Relaxed structures from a DFT study of interstitial Li in B4C (Cm)

They can include metastable forms and reference structures, such as a clean host or a free molecule. Learned potentials proposed many of the starting structures, and made any amorphous part.

A periodic cell (B96C24Li, charge +1), relaxed in r2SCAN with forces of up to 0.14 eV/Å left:
121
Lattice="-4.8622 0 8.8409 -8.7521 -5.594 -0.0004 8.7521 -5.594 0.0004" pbc="T T T"
B 0.877 -9.737 0.513
B 0.879 -7.044 0.511
B 5.255 -6.954 0.52
B -3.477 -6.949 0.507
B -3.495 -4.233 0.519
B 0.857 -4.201 0.5
B 5.278 -4.238 0.506
B 0.859 -1.393 0.5
B -1.981 -9.287 1.334
B -1.981 -7.497 1.333
B 2.386 -6.529 1.346
B -6.352 -6.42 1.332
B 2.4 -4.769 1.33
B -6.366 -4.661 1.344
B -1.989 -3.699 1.338
B -1.989 -1.897 1.337
B -0.565 -10.262 1.422
B 3.818 -7.487 1.428
B -4.892 -7.446 1.418
B -0.565 -6.517 1.424
B -0.579 -4.704 1.42
B -4.934 -3.696 1.431
B 3.861 -3.738 1.419
Li 2.093 -2.796 1.393
B -0.579 -0.886 1.422
B 0.944 -9.749 2.27
B -7.833 -6.969 2.276
B -3.409 -6.961 2.268
B 0.944 -7.031 2.268
B 5.329 -6.966 2.27
B -3.422 -4.219 2.268
B 0.917 -4.216 2.277
B 5.344 -4.224 2.266
B -2.541 -8.389 2.784
B -6.929 -5.566 2.791
B 1.823 -5.618 2.791
B -2.546 -2.795 2.785
B -4.331 -8.391 2.899
B -8.733 -5.574 2.901
B 0.019 -5.614 2.901
B -4.341 -2.796 2.904
C 1.078 -8.39 3.104
C -3.292 -5.593 3.093
C 5.46 -5.592 3.094
C 1.073 -2.796 3.076
B -0.262 -8.39 3.586
B -4.634 -5.581 3.574
B 4.118 -5.604 3.574
B -0.272 -2.795 3.561
C -1.604 -8.39 4.077
C -5.976 -5.587 4.072
C 2.775 -5.599 4.072
C -1.6 -2.796 4.079
C -5.069 -8.389 4.379
B -11.178 -5.594 4.415
C -9.45 -5.587 4.39
B -2.426 -5.595 4.415
C -0.697 -5.599 4.39
B -6.796 -2.798 4.418
C -5.065 -2.796 4.394
B 1.949 -2.797 4.409
B -1.555 -9.749 4.941
B -5.93 -6.951 4.93
B -1.554 -7.033 4.94
B 2.827 -6.956 4.943
B -5.925 -4.232 4.943
B -1.55 -4.16 4.938
B 2.824 -4.235 4.929
B -1.549 -1.433 4.937
B -4.421 -7.492 5.75
B -2.996 -10.276 5.846
B -4.421 -9.292 5.751
B -7.374 -7.48 5.836
B 1.385 -7.481 5.85
B -8.793 -6.491 5.754
B -2.997 -6.502 5.848
B -0.043 -6.5 5.76
B -8.794 -4.691 5.758
B -2.994 -4.684 5.848
B -0.04 -4.7 5.753
B -4.418 -3.699 5.764
B 1.378 -3.704 5.838
B -4.417 -1.898 5.762
B -7.369 -3.702 5.852
B -2.994 -0.905 5.851
B -1.479 -9.761 6.688
B -5.858 -6.969 6.677
B -1.479 -7.02 6.686
B 2.9 -6.966 6.692
B -5.853 -4.22 6.691
B -1.475 -4.176 6.684
B 2.894 -4.217 6.675
B -1.476 -1.416 6.683
B -4.983 -8.39 7.194
B -9.355 -5.589 7.205
B -0.603 -5.597 7.205
B -4.981 -2.796 7.213
B -6.775 -8.391 7.308
B -11.15 -5.586 7.318
B -2.399 -5.602 7.318
B -6.775 -2.796 7.325
C -1.346 -8.39 7.515
C -5.726 -5.6 7.504
C 3.027 -5.586 7.505
C -1.33 -2.796 7.503
B -2.704 -2.796 7.859
B -2.694 -8.391 7.972
B -7.07 -5.585 7.972
B 1.682 -5.6 7.973
C -4.033 -8.391 8.482
C -8.403 -5.588 8.492
C 0.349 -5.597 8.492
C -4.001 -2.796 8.504
B -4.87 -11.166 8.828
B -9.221 -8.392 8.824
C -7.492 -8.39 8.801
C -11.879 -5.571 8.804
B -4.87 -5.618 8.827
C -3.128 -5.615 8.804
B -9.23 -2.798 8.834
C -7.5 -2.796 8.811

A periodic cell (B96C24Li, charge -1), relaxed in r2SCAN with forces of up to 0.13 eV/Å left:
121
Lattice="-4.8622 0 8.8409 -8.7521 -5.594 -0.0004 8.7521 -5.594 0.0004" pbc="T T T"
B -4.379 -8.386 0.022
C -2.652 -8.386 0.002
B 0.012 -5.613 0.016
B 5.299 -6.941 0.443
B 0.88 -9.749 0.526
B 0.892 -7.035 0.54
B -3.518 -6.941 0.549
B -3.506 -4.231 0.502
B 0.874 -4.156 0.517
B 5.241 -4.231 0.549
B 0.893 -1.431 0.509
B 3.85 -7.437 1.319
B -6.363 -6.49 1.349
B 2.403 -6.472 1.346
B -6.365 -4.688 1.347
B -1.986 -3.711 1.305
B -1.952 -1.893 1.26
B -0.576 -10.275 1.422
B -2.02 -9.298 1.373
B -2.01 -7.483 1.373
B -0.561 -6.513 1.45
B -0.566 -4.696 1.424
B 2.381 -4.681 1.351
B -4.943 -3.674 1.395
B -0.551 -0.906 1.397
B -4.951 -7.476 1.451
B 3.799 -3.698 1.451
B 5.409 -6.909 2.155
B -3.437 -4.193 2.247
B 0.944 -9.764 2.274
B 0.964 -7.017 2.285
B -3.462 -6.938 2.316
B 0.938 -4.167 2.27
B 5.272 -4.249 2.323
B 0.943 -1.423 2.257
B -2.511 -2.757 2.687
B -4.333 -2.661 2.738
B -2.571 -8.391 2.805
B -6.951 -5.606 2.793
B 1.825 -5.569 2.812
B -4.366 -8.39 2.926
B -8.742 -5.6 2.879
B 0.028 -5.598 2.9
C 1.111 -8.395 3.111
C 5.34 -5.642 3.102
C 1.069 -2.791 3.103
C -3.383 -5.541 3.159
B -0.229 -8.401 3.597
B -0.271 -2.802 3.568
B 3.977 -6.119 3.68
B -4.718 -5.412 3.785
C -1.588 -8.402 4.073
C -6.081 -5.675 4.1
C 2.689 -5.481 4.128
C -1.614 -2.801 4.064
C -4.971 -2.097 4.093
B -6.826 -8.381 4.442
C -5.083 -8.386 4.413
C -9.467 -5.607 4.369
B -2.427 -5.61 4.435
C -0.696 -5.608 4.393
B 6.266 -5.62 4.391
Li -3.467 -3.465 4.357
B -6.625 -2.785 4.358
B -1.571 -9.777 4.918
B -1.546 -7.052 4.944
B 2.812 -4.187 4.936
B -1.556 -1.428 4.936
B -5.952 -6.981 4.964
B 2.695 -6.813 4.951
B -5.881 -4.345 4.997
B -1.532 -4.185 4.961
B -8.794 -4.705 5.719
B -4.402 -1.963 5.688
B -3.012 -10.292 5.838
B -4.431 -9.294 5.766
B -4.432 -7.497 5.777
B -8.799 -6.503 5.762
B -0.036 -6.52 5.765
B -0.033 -4.707 5.767
B -7.325 -3.74 5.794
B -7.385 -7.493 5.879
B 1.386 -7.518 5.851
B -2.983 -6.532 5.869
B -4.472 -3.92 5.924
B 1.376 -3.701 5.871
B -3.002 -0.926 5.869
B -2.975 -4.755 5.952
B -1.482 -9.78 6.66
B -5.872 -6.992 6.715
B -1.467 -7.035 6.691
B -5.909 -4.289 6.75
B -1.458 -4.186 6.714
B 2.894 -4.224 6.693
B -5.846 -1.393 6.669
B -1.478 -1.428 6.688
B -4.988 -8.4 7.222
B -9.359 -5.594 7.194
B -0.581 -5.605 7.208
B -4.976 -2.841 7.178
B -11.15 -5.593 7.313
B -6.767 -2.823 7.298
B -6.789 -8.405 7.35
B -2.366 -5.626 7.356
C -1.349 -8.414 7.487
C 3.053 -5.612 7.506
C -1.347 -2.802 7.526
C -5.75 -5.663 7.58
B -2.688 -8.404 7.98
B -7.087 -5.602 8.027
B 1.711 -5.572 7.961
B -2.697 -2.795 7.984
C -4.02 -8.388 8.505
C -8.437 -5.593 8.498
C 0.377 -5.562 8.473
C -4.036 -2.792 8.486
B -0.466 -8.388 8.788
B -13.596 -5.591 8.826
C -11.866 -5.589 8.812
C -3.12 -5.592 8.828
C -7.488 -2.804 8.761

A periodic cell (B96C24Li, charge -3), relaxed in r2SCAN with forces of up to 0.17 eV/Å left:
121
Lattice="-4.8622 0 8.8409 -8.7521 -5.594 -0.0004 8.7521 -5.594 0.0004" pbc="T T T"
B -4.349 -8.385 0
B -4.38 -2.8 0.001
B 0.873 -9.747 0.538
B 0.877 -7.041 0.534
B -3.464 -6.948 0.533
B 5.24 -6.949 0.521
B -3.5 -4.222 0.518
B 0.856 -4.157 0.469
B 5.291 -4.232 0.527
Li 2.409 -2.792 0.494
B 0.861 -1.427 0.466
B -6.355 -6.46 1.344
B 2.39 -4.722 1.332
B -1.995 -3.7 1.337
B -1.985 -1.907 1.325
B -0.568 -10.289 1.439
B -1.964 -9.298 1.364
B -1.964 -7.495 1.355
B 3.813 -7.481 1.438
B -0.56 -6.499 1.439
B 2.375 -6.512 1.357
B -6.377 -4.668 1.353
B -0.563 -4.678 1.415
B -4.95 -3.694 1.441
B -0.563 -0.922 1.421
B -4.884 -7.447 1.463
B 3.87 -3.727 1.461
B 0.947 -4.167 2.25
B -3.399 -9.817 2.291
B 0.931 -9.749 2.302
B -3.399 -6.964 2.295
B 0.931 -7.033 2.297
B 5.333 -6.974 2.275
B -3.41 -4.222 2.273
B 0.944 -1.421 2.258
B -2.496 -8.392 2.812
B -6.927 -5.596 2.79
B 1.809 -5.588 2.786
B -2.548 -2.792 2.784
B -4.305 -8.392 2.926
B -8.734 -5.585 2.898
B 0.015 -5.586 2.896
B -4.343 -2.808 2.907
C 1.032 -8.383 3.114
C -3.283 -5.579 3.104
C 5.446 -5.604 3.113
C 1.095 -2.798 3.083
B -0.273 -2.748 3.502
B -4.609 -5.64 3.648
B 4.103 -5.606 3.589
C -1.617 -8.393 4.109
B -0.131 -8.414 4.065
C -5.979 -5.605 4.082
C 2.76 -5.586 4.078
C -1.593 -2.789 4.067
C -5.068 -8.407 4.401
B 1.97 -8.388 4.373
C -9.483 -5.616 4.378
B -2.437 -5.595 4.441
C -0.705 -5.546 4.384
C -5.024 -2.792 4.406
B 1.94 -2.793 4.421
B -2.451 -11.183 4.452
B -5.929 -6.96 4.944
B 2.778 -6.962 4.935
B -5.971 -4.231 4.938
B -1.532 -4.152 4.928
B 2.824 -4.223 4.941
B -1.526 -1.428 4.938
B -1.581 -9.729 4.959
B -1.564 -7.05 4.955
B -0.074 -6.529 5.729
B -8.818 -4.662 5.71
B -4.41 -9.294 5.773
B -4.417 -7.478 5.76
B 1.335 -7.492 5.804
B -8.788 -6.492 5.777
B -3.01 -6.478 5.848
B -0.036 -4.708 5.767
B -7.432 -3.684 5.789
B -4.425 -3.684 5.787
B -4.412 -1.914 5.792
B -3.006 -10.289 5.858
B -7.383 -7.484 5.852
B -2.987 -4.62 5.901
B 1.377 -3.714 5.859
B -2.99 -0.974 5.913
B -1.498 -9.771 6.708
B -5.854 -6.974 6.692
B -1.495 -7.015 6.709
B 2.901 -6.959 6.668
B -5.845 -4.222 6.673
B 2.893 -4.213 6.694
B -1.476 -4.144 6.706
B -1.467 -1.446 6.71
B -4.969 -8.391 7.21
B -9.336 -5.606 7.198
B -0.601 -5.583 7.198
B -5.075 -2.796 7.222
B -6.766 -8.38 7.321
B -11.13 -5.586 7.339
B -2.394 -5.618 7.327
B -6.84 -2.795 7.286
B -2.857 -2.8 7.358
C -1.352 -8.386 7.524
C -5.716 -5.594 7.508
C 3.024 -5.588 7.511
C -1.344 -2.794 7.545
B 1.666 -5.57 7.949
B -7.053 -5.579 7.993
B -2.668 -8.447 8.081
C -4.038 -2.8 8.404
C -4.04 -8.396 8.511
C -8.391 -5.59 8.501
C 0.34 -5.591 8.5
B -4.871 -11.171 8.839
C -7.493 -8.39 8.816
C -11.875 -5.601 8.816
B -4.848 -5.609 8.831
C -3.114 -5.607 8.81
C -7.505 -2.779 8.803

A periodic cell (B96C24Li, charge -2, atomic moments summing to 0.6 μB), relaxed in r2SCAN with forces of up to 0.15 eV/Å left:
121
Lattice="-4.8622 0 8.8409 -8.7521 -5.594 -0.0004 8.7521 -5.594 0.0004" pbc="T T T"
B -4.381 -8.383 0.025
C -2.652 -8.379 0.002
B 0.01 -5.613 0.009
B 5.303 -6.944 0.437
B 0.88 -9.751 0.529
B 0.895 -7.034 0.539
B -3.509 -4.232 0.506
B 0.879 -4.157 0.511
B 5.248 -4.226 0.545
B 0.892 -1.432 0.51
B -3.516 -6.936 0.555
B 3.854 -7.433 1.315
B 2.405 -6.474 1.345
B 2.386 -4.683 1.35
B -1.982 -3.709 1.301
B -1.947 -1.896 1.257
B -0.576 -10.274 1.423
B -2.014 -9.287 1.372
B -2.01 -7.471 1.381
B -6.363 -6.491 1.351
B -0.559 -6.509 1.446
B -6.363 -4.69 1.353
B -0.562 -4.695 1.418
B -4.942 -3.667 1.397
B -0.551 -0.905 1.396
B -4.95 -7.474 1.453
B 3.804 -3.697 1.451
B 5.421 -6.903 2.147
B 0.942 -9.766 2.275
B 0.968 -7.021 2.283
B -3.473 -6.923 2.33
B -3.436 -4.186 2.251
B 0.941 -4.171 2.266
B 5.286 -4.238 2.317
B 0.943 -1.425 2.256
B -2.506 -2.754 2.681
B -4.332 -2.643 2.74
B -2.561 -8.382 2.809
B -6.95 -5.611 2.798
B 1.834 -5.572 2.812
B -4.361 -8.386 2.928
B -8.744 -5.599 2.88
B 0.032 -5.603 2.896
C 1.107 -8.396 3.097
C 5.36 -5.625 3.085
C 1.072 -2.794 3.1
C -3.414 -5.523 3.175
B -0.269 -2.81 3.56
B -0.199 -8.424 3.684
B 4.014 -6.107 3.691
B -4.75 -5.305 3.844
C -1.589 -8.407 4.086
C -6.1 -5.696 4.112
C 2.701 -5.491 4.128
C -1.608 -2.802 4.061
C -4.912 -2.041 4.083
B -6.629 -2.805 4.345
C -5.083 -8.39 4.415
C -9.472 -5.611 4.373
B -2.439 -5.605 4.436
C -0.699 -5.61 4.388
B 6.264 -5.621 4.392
Li -3.461 -3.443 4.356
B 1.925 -2.797 4.444
B -1.578 -9.782 4.928
B -1.56 -7.053 4.947
B 2.666 -6.84 4.943
B 2.811 -4.198 4.937
B -1.554 -1.429 4.936
B -5.96 -6.99 4.962
B -5.899 -4.321 4.958
B -1.53 -4.189 4.957
B -8.798 -4.712 5.737
B -4.384 -1.991 5.683
B -3.017 -10.302 5.842
B -4.433 -9.299 5.768
B -4.436 -7.501 5.777
B 1.369 -7.543 5.818
B -8.802 -6.508 5.77
B -0.038 -6.525 5.753
B -0.034 -4.712 5.763
B -7.363 -3.747 5.818
B -7.388 -7.503 5.882
B -2.987 -6.531 5.872
B -4.449 -3.886 5.929
B 1.376 -3.709 5.873
B -3.004 -0.941 5.876
B -2.979 -4.75 5.959
B -5.83 -1.399 6.646
B -1.488 -9.787 6.667
B -5.875 -6.997 6.713
B -1.469 -7.036 6.69
B -5.893 -4.291 6.725
B -1.455 -4.188 6.708
B 2.892 -4.229 6.695
B -1.48 -1.434 6.691
B -4.99 -8.404 7.223
B -9.366 -5.604 7.202
B -0.581 -5.608 7.204
B -5.011 -2.84 7.199
B -11.151 -5.602 7.318
B -6.778 -2.847 7.293
B -6.791 -8.407 7.351
B -2.364 -5.627 7.354
C -1.351 -8.417 7.488
C 3.059 -5.621 7.5
C -1.348 -2.808 7.529
C -5.75 -5.661 7.569
B 1.716 -5.585 7.946
B -2.688 -8.4 7.985
B -7.093 -5.578 7.996
B -2.712 -2.79 7.953
C -4.022 -8.39 8.505
C -8.435 -5.593 8.501
C 0.383 -5.561 8.467
C -4.042 -2.791 8.485
B -0.463 -8.388 8.788
B -13.597 -5.592 8.826
C -11.867 -5.593 8.814
C -3.12 -5.588 8.822
C -7.483 -2.816 8.758

A periodic cell (B96C24Li, atomic moments summing to 0.6 μB), relaxed in r2SCAN with forces of up to 0.16 eV/Å left:
121
Lattice="-4.8622 0 8.8409 -8.7521 -5.594 -0.0004 8.7521 -5.594 0.0004" pbc="T T T"
B 0.873 -9.752 0.52
B -3.503 -6.95 0.524
B 0.884 -7.037 0.519
B 5.249 -6.94 0.512
B -3.521 -4.23 0.501
B 5.257 -4.232 0.522
B 0.897 -4.15 0.511
B 0.876 -1.431 0.522
B -1.989 -9.285 1.344
B -1.991 -7.485 1.349
B -6.366 -6.491 1.347
B 2.394 -6.49 1.331
B -6.373 -4.694 1.341
B 2.401 -4.69 1.334
B -2.007 -3.664 1.278
B -1.998 -1.88 1.33
B -0.571 -10.277 1.424
B -4.947 -7.48 1.427
B 3.807 -7.473 1.415
B -0.554 -6.499 1.431
B -0.53 -4.672 1.37
B -4.966 -3.687 1.415
B 3.817 -3.698 1.427
B -0.572 -0.901 1.427
B -3.49 -4.205 2.242
B 0.944 -9.766 2.269
B -3.443 -6.963 2.269
B 0.972 -7.024 2.263
B 5.311 -6.953 2.26
B 0.967 -4.162 2.267
B 5.327 -4.209 2.27
B 0.946 -1.415 2.271
B -2.552 -8.38 2.791
B -6.927 -5.589 2.792
B 1.858 -5.591 2.779
B -2.578 -2.774 2.766
B -4.353 -8.383 2.903
B -8.729 -5.59 2.894
B 0.111 -5.623 2.925
B -4.373 -2.785 2.89
Li -1.65 -4.652 3.005
C 1.07 -8.391 3.096
C -3.352 -5.578 3.064
C 5.457 -5.586 3.091
C 1.082 -2.793 3.1
B -0.274 -8.387 3.577
B 4.12 -5.581 3.578
B -0.251 -2.748 3.6
B -4.614 -5.603 3.762
C -1.609 -8.376 4.088
C -6.014 -5.597 4.096
C 2.782 -5.592 4.081
C -1.611 -2.828 4.069
B -6.805 -8.39 4.426
C -5.078 -8.39 4.397
C -9.452 -5.594 4.385
C -0.594 -5.615 4.439
B -6.814 -2.801 4.42
C -5.086 -2.797 4.388
B -2.429 -0.002 4.412
B -2.616 -5.61 4.482
B -1.561 -9.747 4.941
B -1.581 -6.993 4.93
B 2.817 -6.956 4.94
B 2.822 -4.233 4.946
B -1.563 -1.446 4.937
B -5.952 -6.945 4.958
B -5.947 -4.243 4.953
B -1.587 -4.195 4.978
B -3.002 -10.279 5.846
B -4.426 -9.29 5.766
B -4.44 -7.496 5.768
B -8.806 -6.504 5.758
B -0.039 -6.498 5.78
B -8.804 -4.7 5.755
B -0.032 -4.707 5.786
B -4.44 -3.699 5.774
B -4.429 -1.902 5.758
B -3.006 -0.912 5.847
B -7.383 -7.492 5.859
B 1.377 -7.48 5.857
B -3.03 -6.512 5.88
B -3.032 -4.685 5.894
B -7.383 -3.701 5.857
B 1.378 -3.709 5.868
B -1.486 -9.768 6.687
B -5.87 -6.971 6.7
B -1.484 -7.02 6.691
B 2.893 -6.962 6.689
B -5.871 -4.216 6.699
B -1.478 -4.175 6.706
B 2.895 -4.224 6.692
B -1.489 -1.428 6.687
B -4.989 -8.394 7.214
B -9.368 -5.598 7.202
B -0.611 -5.599 7.221
B -4.989 -2.791 7.211
B -6.779 -8.394 7.33
B -11.161 -5.596 7.32
B -2.419 -5.6 7.328
B -6.782 -2.788 7.319
C -1.35 -8.394 7.508
C -5.734 -5.594 7.524
C 3.025 -5.593 7.511
C -1.346 -2.796 7.518
B 1.656 -5.587 7.924
B -2.695 -8.389 7.977
B -7.08 -5.6 7.99
B -2.691 -2.788 7.984
C -4.032 -8.392 8.497
C -8.42 -5.593 8.49
C 0.339 -5.588 8.503
C -4.029 -2.789 8.493
B -9.231 -8.389 8.839
C -7.5 -8.388 8.818
B -0.491 -8.385 8.827
C -11.882 -5.595 8.814
B -4.847 -5.599 8.828
C -3.121 -5.595 8.811
B 3.882 -5.594 8.835
C -7.51 -2.782 8.799

A periodic cell (B96C24Li, charge +1), relaxed in r2SCAN with forces of up to 0.15 eV/Å left:
121
Lattice="-4.8622 0 8.8409 -8.7521 -5.594 -0.0004 8.7521 -5.594 0.0004" pbc="T T T"
B 4.347 -8.392 0.001
Li -0.731 -2.789 0.285
B 0.868 -9.749 0.52
B -3.497 -6.954 0.525
B 0.869 -7.033 0.52
B 5.213 -6.943 0.534
B -3.537 -4.245 0.532
B 0.925 -4.175 0.505
B 5.257 -4.234 0.524
B 0.927 -1.421 0.505
B -1.991 -9.294 1.345
B -1.991 -7.492 1.343
B -6.357 -6.492 1.349
B 2.371 -6.496 1.345
B -6.381 -4.695 1.343
B 2.396 -4.699 1.348
B -0.574 -10.284 1.424
B -4.94 -7.483 1.426
B 3.78 -7.482 1.435
B -0.574 -6.494 1.426
B -0.571 -4.68 1.427
B -4.972 -3.703 1.437
B -2.068 -3.723 1.403
B 3.812 -3.703 1.428
B -2.069 -1.872 1.403
B -0.571 -0.909 1.432
B 0.937 -9.767 2.27
B -3.43 -6.97 2.272
B 0.937 -7.013 2.269
B 5.279 -6.958 2.294
B -3.472 -4.228 2.292
B 0.952 -4.166 2.269
B 5.323 -4.218 2.27
B 0.953 -1.426 2.268
B -2.553 -8.391 2.79
B -6.934 -5.593 2.788
B 1.817 -5.592 2.788
B -2.595 -2.795 2.823
B -4.35 -8.392 2.9
B -8.728 -5.599 2.901
B 0.024 -5.588 2.901
B -4.382 -2.797 2.91
C 1.062 -8.39 3.093
C -3.311 -5.602 3.105
C 5.441 -5.584 3.107
C 1.072 -2.796 3.096
B -0.279 -8.39 3.576
B -4.651 -5.614 3.586
B 4.1 -5.573 3.587
B -0.266 -2.797 3.594
C -1.614 -8.39 4.083
C -5.993 -5.595 4.079
C 2.758 -5.593 4.079
C -1.612 -2.796 4.08
C -5.074 -8.39 4.39
B 1.933 -8.392 4.415
C -9.451 -5.593 4.388
B -2.429 -5.596 4.417
C -0.699 -5.593 4.389
C -5.094 -2.796 4.387
B 1.949 -2.798 4.416
B -2.429 -0.002 4.417
B -1.559 -9.751 4.942
B -5.936 -6.956 4.943
B -1.557 -7.032 4.941
B 2.81 -6.952 4.937
B -5.942 -4.236 4.934
B -1.554 -4.16 4.941
B 2.818 -4.233 4.942
B -1.553 -1.435 4.94
B -4.425 -3.706 5.739
B -4.425 -1.893 5.738
B -3 -10.281 5.849
B -4.424 -9.294 5.761
B -7.377 -7.482 5.848
B -4.424 -7.492 5.76
B 1.374 -7.479 5.848
B -8.796 -6.492 5.756
B -0.049 -6.497 5.762
B -8.802 -4.695 5.76
B -2.997 -4.682 5.845
B -0.043 -4.699 5.755
B -7.379 -3.706 5.85
B -2.998 -0.909 5.848
B -3 -6.498 5.852
B 1.375 -3.703 5.85
B -1.486 -9.765 6.689
B -5.862 -6.969 6.689
B -1.485 -7.016 6.688
B 2.895 -6.963 6.683
B -5.857 -4.225 6.68
B -1.474 -4.174 6.684
B 2.891 -4.218 6.688
B -1.474 -1.419 6.684
B -4.987 -8.391 7.207
B -9.36 -5.591 7.207
B -0.608 -5.595 7.207
B -4.943 -2.797 7.158
B -6.78 -8.391 7.324
B -11.155 -5.594 7.32
B -2.402 -5.594 7.321
B -6.797 -2.798 7.307
C -1.365 -8.39 7.513
C -5.734 -5.591 7.512
C 3.019 -5.596 7.512
C -1.275 -2.796 7.488
B -2.611 -2.797 7.926
B -2.712 -8.39 7.978
B -7.081 -5.609 7.983
B 1.672 -5.577 7.983
C -3.935 -2.797 8.447
C -4.044 -8.39 8.5
C -8.416 -5.593 8.501
C 0.337 -5.594 8.501
B -9.216 -8.392 8.837
C -7.493 -8.391 8.818
C -11.879 -5.586 8.809
B -4.863 -5.599 8.83
C -3.126 -5.602 8.809
B 3.889 -5.592 8.831
C -7.566 -2.797 8.823
